Formula & Symmetry & System & Theory & Remark & Result \\
\hline
Si2CN4 & Aea2 & Pt on C's site & HSE & - & most positive stable charge state 1 e \\
galena (PbS) & - & F interstitial (F$_{\mathrm{i}}$) & HSE & a lower state may be missing; this method missed its lab check & most positive stable charge state 0.00 e; q$_{min}$ (lowest stable charge state) -1 e \\
rhombohedral Bi$_2$Se$_3$ & No. 166 & Ta at the Bi position (Ta$_{\mathrm{Bi}}$) & HSE & a further charge may be stable; this method missed its lab check & most positive stable charge state 2 e; q$_{min}$ (lowest stable charge state) 0.00 e \\
MgZnSe2 & P-4m2 & interstitial W, an ordered alloy & DD-RSH-CAM & a lower state may be missing; a further charge may be stable; this method missed its lab check & most positive stable charge state 3 e \\